Simulation summary

At the r2SCAN+rVV10 with HSE06 band edges level, a cubic HfRu(111)/cubic Rb2O(111) Schottky contact (remark: this method failed a lab check: a barrier's change between two metals on one substrate) shows a Schottky barrier Φ_n of -0.147 eV and a Schottky barrier Φ_p of 2.89 eV.
According to r2SCAN+rVV10 with HSE06 band edges, a face-centered cubic Au(111)/β-TeO3(0001) Schottky contact (remark: this method failed a lab check: a barrier's change between two metals on one substrate) has a Schottky barrier Φ_n of 0.210 eV and a Schottky barrier Φ_p of 2.94 eV.
At the r2SCAN with HSE06 band edges level, Cu on ZnSe(110) (remark: this method failed a lab check: a barrier's change between two contacts on one III–V crystal; this method failed a lab check: a barrier's change between two nitrides or other such compounds on Si or Ge) shows a Schottky barrier Φ_n of 0.959 eV and a Schottky barrier Φ_p of 1.33 eV. Experimentally, Cu on ZnSe has a Schottky barrier for electrons of 1.1 eV (300 K, n-type).
According to r2SCAN+rVV10 with HSE06 band edges, a cubic SrPd2(100)/rhombohedral NaInS2(10-14) Schottky contact (remark: this method failed a lab check: a barrier's change between two metals on one substrate) has a Schottky barrier Φ_n of 0.291 eV and a Schottky barrier Φ_p of 2.51 eV.
According to r2SCAN+rVV10 with HSE06 band edges, P63/mmc Re(10-10) on I-42d CuGaTe2(110) (remark: this method failed a lab check: a barrier's change between two metals on one substrate) has a Schottky barrier Φ_n of 0.660 eV and a Schottky barrier Φ_p of 0.540 eV.
According to r2SCAN+rVV10 with HSE06 band edges, monolayer SnS contacted by HfN(100) (remark: the sheet didn't stay whole; this method failed a lab check: a barrier's change between two contacts, against spectra) has a Schottky barrier Φ_n of 0.783 eV and a Schottky barrier Φ_p of 1.36 eV.
At the r2SCAN+rVV10 with HSE06 band edges level, a cubic TiN(100)/cubic LiBr(100) Schottky contact (remark: this method failed a lab check: a barrier's change between two metals on one substrate) shows a Schottky barrier Φ_n of 2.22 eV and a Schottky barrier Φ_p of 3.91 eV.
At the r2SCAN with HSE06 band edges level, the SiGe(110)/CoSi2 interface shows a Schottky barrier Φ_n of 0.724 eV and a Schottky barrier Φ_p of 0.310 eV.
At the r2SCAN+rVV10 with HSE06 band edges level, a tetragonal TaRu(101)/trirutile MgSb2O6(100) Schottky contact (remark: this method failed a lab check: a barrier's change between two metals on one substrate) shows a Schottky barrier Φ_n of -0.285 eV and a Schottky barrier Φ_p of 3.56 eV.
According to r2SCAN+rVV10 with HSE06 band edges, a tetragonal Pt2Si(112)/orthorhombic Al2TiO5(010) Schottky contact, lattice match 3 (remark: this method failed a lab check: a barrier's change between two metals on one substrate) has a Schottky barrier Φ_n of 0.563 eV and a Schottky barrier Φ_p of 4.16 eV.
According to r2SCAN+rVV10 with HSE06 band edges, monolayer MoS2 contacted by Mo(110) (remark: this method failed a lab check: a barrier's change between two contacts, against spectra) has a Schottky barrier Φ_n of 0.715 eV and a Schottky barrier Φ_p of 1.36 eV.
At the r2SCAN+rVV10 with HSE06 band edges level, a CuAu-type NbIr(100)/trigonal La2O3(01-11) Schottky contact (remark: this method failed a lab check: a barrier's change between two metals on one substrate) shows a Schottky barrier Φ_n of 1.25 eV and a Schottky barrier Φ_p of 4.03 eV.
At the r2SCAN+rVV10 with HSE06 band edges level, the Ni(001)/rhombohedral perovskite-type LaAlO3(11−20) interface shows a Schottky barrier Φ_n of 1.57 eV.
According to r2SCAN+rVV10 with HSE06 band edges, a face-centered cubic Al(110)/monoclinic LuNbO4(010) Schottky contact (remark: this method failed a lab check: a barrier's change between two metals on one substrate) has a Schottky barrier Φ_n of 0.556 eV and a Schottky barrier Φ_p of 4.65 eV.
At the r2SCAN+rVV10 with HSE06 band edges level, a cubic SrHg(110)/cubic SiGe(110) Schottky contact, lattice match 2 (remark: this method failed a lab check: a barrier's change between two metals on one substrate) shows a Schottky barrier Φ_n of 0.915 eV and a Schottky barrier Φ_p of 0.0937 eV.
According to r2SCAN+rVV10 with HSE06 band edges, Pnma NiSi(001) on I4/mmm Sr2ZnN2(001) (remark: this method failed a lab check: a barrier's change between two metals on one substrate) has a Schottky barrier Φ_n of 0.644 eV and a Schottky barrier Φ_p of 0.977 eV.